{"compound": "Sn2CuCa", "space_group": "#11", "method": "r2SCAN", "CIELAB lightness L*": 77, "CIE 1976 a* coordinate": 1, "colour coordinate b*": 2, "chroma (C*_ab)": 2}